{"compound": "MoN", "space_group": "Pnma", "system": "interstitial O, O takes a site of N and pushes that atom out, under 1 bar each of H2O and H2, if no compound forms", "method": "r²SCAN", "remark": "not checked against measurements; the defect's cell may have distorted, which slightly raises its energy; the lowest interstitial has a host atom off its site, which may take a high barrier to reach; in the undisturbed crystal it would dissolve less, bind to vacancies much more strongly and perhaps move faster", "base-10 logarithm of the solid solubility of oxygen at 100 °C in atoms per matrix atom": -44.3, "base-10 logarithm of the solid solubility of oxygen at 400 °C in atoms per matrix atom": -25.4, "base-10 logarithm of the solid solubility of oxygen at 800 °C in atoms per matrix atom": -16.4}